Computed values

Task: estimate the r2SCAN result for LiCaCd (Imma).
Answer: ΔE_f -0.3 eV/atom

Task: estimate the r2SCAN result for ScZr2Te (I-4).
Answer: ΔE_f -0.6 eV/atom

Task: estimate the r2SCAN result for Li2ZnMo2N4 (R-3m).
Answer: ΔE_f -0.6 eV/atom

Task: estimate the r2SCAN+rVV10 result for Sn2SiO4 (Cmcm).
Answer: ΔE_f -2.1 eV/atom

Task: estimate the r2SCAN+rVV10 result for BiSeCl (Pnma).
Answer: ΔE_f -0.8 eV/atom

Task: estimate the r2SCAN result for Y2Ag (I4/mmm).
Answer: ΔE_f -0.2 eV/atom

Q: What does optB86b-vdW give for InOCl (Pmmn)?
A: The ΔE_f is -1.5 eV/atom.

Task: estimate the r2SCAN+rVV10 result for KB2PO6 (Pna21).
Answer: ΔE_f -2.5 eV/atom

Q: What does r2SCAN+rVV10 give for ZrNBr (P4/mmm)?
A: The ΔE_f is -0.7 eV/atom.

Q: What does r2SCAN give for NbH2 (P6_3mc)?
A: The ΔE_f is -0.2 eV/atom.

Task: estimate the r2SCAN result for BaAuTl3 (I4mm).
Answer: ΔE_f -0.4 eV/atom

Task: estimate the r2SCAN result for TmPt4Al (P4/mmm) (nonmagnetic calculation).
Answer: ΔE_f -1.2 eV/atom

Q: What does HSE06 give for CoVO4 (Cmmm)?
A: The ΔE_f is -1.8 eV/atom.

Task: estimate the r2SCAN result for HgTe2O5 (P2_1).
Answer: ΔE_f -0.8 eV/atom

Task: estimate the r2SCAN+rVV10 result for Cu4SnS4 (I-42m).
Answer: ΔE_f -0.1 eV/atom
Experiment gives Cu4SnS4 (Pnma) a formation enthalpy of -0.3774 eV/atom (298 K, EMF).

Q: What does r2SCAN give for CaYCuAs2 (P6_3mc)?
A: The ΔE_f is -1.3 eV/atom.

Task: estimate the r2SCAN result for AgAlSiSe4 (I-4).
Answer: ΔE_f -0.6 eV/atom

Q: What does r2SCAN give for KBaRu4As4 (Cmmm)?
A: The ΔE_f is -0.7 eV/atom.

Task: estimate the r2SCAN result for Ti5ON4 (R-3m).
Answer: ΔE_f -2.1 eV/atom

Task: estimate the r2SCAN+rVV10 result for Na2Zn2AsP (P-6m2).
Answer: ΔE_f -0.5 eV/atom

Task: estimate the r2SCAN result for ThBe2H2 (P6/mmm).
Answer: ΔE_f -0.3 eV/atom

Q: What does r2SCAN give for Li2ScAl (Fm-3m)?
A: The ΔE_f is -0.2 eV/atom.

Task: estimate the r2SCAN+rVV10 result for HgVO3 (P2_1/c).
Answer: ΔE_f -1.9 eV/atom

Task: estimate the r2SCAN result for Cs2PoSeS (Cc).
Answer: ΔE_f -1.0 eV/atom

Q: What does vdW-DF3-opt2 give for In3NbMoS4 (P3m1)?
A: The ΔE_f is -0.7 eV/atom.

Task: estimate the r2SCAN+rVV10 result for YPtSb (F-43m).
Answer: ΔE_f -1.3 eV/atom

Task: estimate the r2SCAN result for Sc2SnP (R-3m).
Answer: ΔE_f -1.2 eV/atom

Q: What does r2SCAN give for KNO3 (R3m)?
A: The ΔE_f is -1.1 eV/atom.
Experimentally, KNO3 (niter, Pnma) has a formation enthalpy of -494.5 kJ/mol, or -1.025 eV/atom (298 K).

Q: What does r2SCAN+D4 give for AgHCO3 (P-1)?
A: The ΔE_f is -1.1 eV/atom.

Q: What does PBE give for Ti2NbHgC (P4/mmm)?
A: The ΔE_f is -0.4 eV/atom.

Task: estimate the r2SCAN+rVV10 result for ScRuSb (Pnma).
Answer: ΔE_f -0.8 eV/atom

Task: estimate the r2SCAN result for Tc2Os7C (P6_3/mmc).
Answer: ΔE_f 0.1 eV/atom